{"compound": "Mg6Pd2Au", "space_group": "P42/mnm", "method": "r2SCAN", "remark": "metallic, and in good metals electrons carry most of the heat", "bulk modulus divided by modulus of rigidity": 2.26, "longitudinal sound velocity v_L [km/s]": 4.39, "shear-wave speed c_s [km/s]": 2.31, "average sound velocity [km/s]": 2.59, "T_D [K]": 294, "κ_L,min [W/(m·K)]": 0.73}
{"compound": "PbWO3(SeO3)", "space_group": "P-1", "method": "r2SCAN", "heat of formation [eV per atom]": -1.67}
{"compound": "ordered Zr1.5Ti0.5Zn", "space_group": "P4/mmm", "method": "r2SCAN", "Zr 4d projected DOS at the Fermi level (states/eV per Zr atom)": 0.80, "Ti 3d projected DOS at the Fermi level (states/eV per Ti atom)": 0.76, "Zn 3d projected DOS at the Fermi level (states/eV per Zn atom)": 0.012}
{"compound": "AcPd4H6", "space_group": "P1", "method": "r2SCAN", "imaginary part of the dielectric constant due to interband transitions at 3 eV": 7.5, "imaginary part of the dielectric constant due to interband transitions at 5 eV": 6.0}
{"compound": "YRuCu", "space_group": "Imma", "method": "r2SCAN", "imaginary part of the dielectric constant due to interband transitions at 3 eV": 16, "imaginary part of the dielectric constant due to interband transitions at 5 eV": 7.4}
{"compound": "K2YbCdAs2", "space_group": "P-4m2", "method": "r2SCAN+rVV10 shifted to the HSE06 gap", "RI (long-wavelength limit)": 2.79, "electronic part of the relative permittivity (ε_el)": 7.77, "refractive index at 589 nm": 2.55, "birefringence Δn at long wavelengths": 0.217, "double refraction for 589 nm light": 0.072, "direct absorption onset at α = 1 μm⁻¹ [eV]": 1.15}
{"compound": "Y8Si3Te4S", "space_group": "R-3m", "method": "r2SCAN+rVV10", "DOS at E_F [per eV per atom]": 0.28}
{"compound": "MgGaAlO4", "space_group": "Imma", "method": "r2SCAN", "shear elastic modulus [GPa]": 115, "modulus of elasticity [GPa]": 291, "negative ratio of transverse to axial strain": 0.26, "mass per unit volume [g/cc]": 4.55, "bulk modulus [GPa]": 204, "universal elastic anisotropy index": 0.53}
{"compound": "yttrium chromite", "space_group": "R-3c", "method": "r2SCAN+U shifted to the HSE06 gap", "direct absorption onset at α = 1 μm⁻¹ [eV]": 4.75, "computed absorption edge offset above E_g [eV]": 0.20, "direct absorption onset at α = 10 μm⁻¹ [eV]": 5.40, "α_dir(589 nm) [per μm]": 0.00, "η_max of an ideal 0.5 μm thick solar cell (direct transitions only) [%]": 0.0}
{"compound": "weberite-type Ag2MgFeF7", "method": "r2SCAN+U", "zz component of the Mg electric-field-gradient tensor in its principal axis system [×10²¹ V/m²]": -1.06, "electric field gradient asymmetry η at the magnesium nucleus": 0.15, "magnitude of the Mg quadrupole coupling constant [MHz]": 5.12, "highest-frequency Mg NQR line [MHz]": 1.53, "zz component of the Fe electric-field-gradient tensor in its principal axis system [×10²¹ V/m²]": 2.20, "electric field gradient asymmetry η at the iron nucleus": 0.37}
{"compound": "manganese(III) fluoride", "space_group": "Pm-3m", "method": "HSE06", "maximum absolute site-projected moment within Mn spheres [μ_B]": 3.48, "experiment": "MnF3 (monoclinic, C2/c): ordered moment 4 μB (for Mn, 4.2 K)"}
{"compound": "AlCrV2O6", "space_group": "R3", "method": "r2SCAN+U", "300 K effective density of valence-band states N_V [cm^-3]": 4.2e+20, "splitting between the top valence band and the next same-spin band [eV]": 0.00, "energy offset to the valence-band maximum of the other spin channel [eV]": 1.24}
{"compound": "Ca4SiN4", "space_group": "P-1", "method": "r2SCAN", "heat of formation [eV per atom]": -1.24}
{"compound": "Cr4O2SeS", "space_group": "Pm", "method": "r2SCAN", "Θ_CW [K]": -501}
{"compound": "PaPuCl5", "space_group": "P21/m", "method": "r2SCAN+rVV10", "Pa magnetic moment [μ_B]": 1.51, "Pu magnetic moment [μ_B]": 5.14}
{"compound": "BaPdZnSi2", "space_group": "I-4m2", "method": "r2SCAN", "spectral reflectance R(λ) at 450 nm [%]": 48, "spectral reflectance R(λ) at 550 nm [%]": 40, "spectral reflectance R(λ) at 633 nm [%]": 44, "spectral reflectance R(λ) at 650 nm [%]": 44}